Computed values

Crystal & Case & Theory & Remark & E_mix (reference: As₂Se₃ and As₂S₃ sheets of the same type) [meV per atom] \\
\hline
As₂Se₂S & 2D sheet & HSEsol & doubtful: it includes the strain energy of another functional's geometry & -4.620 \\
As₄SeS₅ & 2D sheet & HSEsol & doubtful: it includes the strain energy of another functional's geometry & -4.871 \\